Simulation summary

PBEsol on HSE06 geometries run on wurtzite AlN (P63mc), Ir substitutional on Al (Ir_{Al}), charge -2, spin 1, about C3v symmetry, nucleus: Al with 4 N at 1.83 to 1.93 Å, 3.09 Å from the atom with the most spin, mean of 6 alike finished: quadrupole coupling eQVzz/h of ²⁷Al = -6.62 MHz, net spin on the atom (in its Voronoi cell) = 0.016 electrons